DFT-PBEsol run on Ca2ThS4 (Cmmm) finished: static dielectric constant = 11.9